Computed values

LuSc2WRu4 [No. 123]
functional: r²SCAN
volume: 16.4 Å³ per atom